Calculations on triclinic TlCd5O(OH)6F5 [#1] with r2SCAN+rVV10 yield an energy of formation of -1.56 eV per atom. With r2SCAN, we obtain for tetragonal Sr3TaO5 [#123] an energy of formation of -2.92 eV per atom. With r2SCAN, we obtain for the (231) surface of InVMoF6 [Ima2] a surface energy of 0.54 J/m². Calculations on rhombohedral Mg3IrO6 [#148] with r2SCAN yield an energy of formation of -2.07 eV per atom. With r2SCAN, we obtain for rhombohedral Sr4Sn5W2O12 [#148] (no spin) a density of 6.04 g/cm³, a cohesive energy of 5.36 eV/atom and a states at Fermi level of 0.12 per eV per atom. With r2SCAN, we obtain for the (110) surface of ThMn4C4 [I4/m] a work function of 3.44 eV. With r2SCAN+U, we obtain for tetragonal FeSbO4 [#109] a largest atomic moment of 4.00 μB, a magnetisation of 0.00 T and a lead of parallel spins over the best other order of -102 meV per magnetic atom. Calculations on hexagonal LaNiB [#194] with r2SCAN yield an energy of formation of -0.22 eV per atom. With r2SCAN, we obtain for trigonal MgFeTe2 [#164] a density of 5.67 g/cm³, an energy above competing phases of 178 meV/atom and a cohesive energy of 3.15 eV/atom. With r2SCAN, we obtain for monoclinic CsBa3V7RuAs8 [#5] (remark: the magnetic order is undecided) a largest atomic moment of 1.59 μB, a magnetisation of 0.00 T and a size of the spin polarisation at Fermi level of 0.00 %. With r2SCAN, we obtain for cubic Ti2Co3RuIn2 [#224] a shear modulus of 80 GPa and a Young's modulus of 206 GPa. With PBEsol, we obtain for MgVN2 [R-3m] a calculated band gap of 0.00 eV. Calculations on tetragonal Fe2In2Th4GePO10 [#99] with r2SCANh yield a volume of 16.2 Å³ per atom. With r2SCAN, we obtain for a (210)-oriented surface of cubic FeRhSb [#216] a surface energy of 1.31 J/m². Calculations on triclinic TiCF7 [#1] with r2SCAN+U+rVV10 yield a density of 2.78 g/cm³ and an energy above competing phases of 28 meV/atom. With r2SCAN, we obtain for hexagonal Nb4VN5 [#194] a shear modulus of 210 GPa and a Young's modulus of 517 GPa. Calculations on monoclinic ZnSbCl7 [#12] with r2SCAN+rVV10 yield an energy of formation of -1.03 eV per atom. With HSE06, we obtain for hexagonal Zr2TiO6 [#189] a calculated least direct gap of 2.80 eV. Calculations on triclinic Gd4MgMnCr2O12 [#2] with r2SCAN+U (remark: the magnetic order is undecided) yield a largest atomic moment of 6.86 μB, a magnetisation of 0.16 T and a lead of parallel spins over the best other order of -13 meV per magnetic atom. Calculations on monoclinic Mg3V7Si5O20 [#12] with the RPA on the spins' coupling (on r2SCAN+U's orbitals) yield a lead of parallel spins by the RPA of -284 meV per magnetic atom. Calculations on a (102)-oriented surface of orthorhombic NiFe2O4 [#46] with r2SCAN+U yield a surface energy of 1.35 J/m². Calculations on monoclinic Zr6Si [#11] with r2SCAN yield a density of 6.25 g/cm³, an energy above competing phases of 63 meV/atom, a cohesive energy of 5.84 eV/atom and a states at Fermi level of 0.74 per eV per atom. Calculations on In5C3 [P2] with r2SCAN yield a density of 6.07 g/cm³, a cohesive energy of 4.34 eV/atom and a states at Fermi level of 0.27 per eV per atom. With r2SCAN, we obtain for trigonal Al2B [#164] a density of 2.87 g/cm³, an energy above competing phases of 28 meV/atom, a cohesive energy of 4.46 eV/atom and a states at Fermi level of 0.25 per eV per atom.